Computed values

Calculations on interstitial F in amorphous InGaZnO4 of low density (5.24 g/cm³) (Fermi level at the conduction band minimum, against ½F2) with HISS (remark: a learned potential made the glass; not checked against measurements) yield a site-to-site variation (standard deviation) of ΔHf for the defect with charge -1 of 0.25 eV.